First-principles data

With r²SCAN+rVV10, we obtain for Ti5Al2C3 (0001) (R-3m) on ruthenium (10-10) (P6_3/mmc), lattice match 3 a work of separation per unit area of 5.44 J m-2, a shortest interatomic distance across the interface of 2.49 angstrom and a work function of Ti5Al2C3 minus that of Ru of -0.225 eV.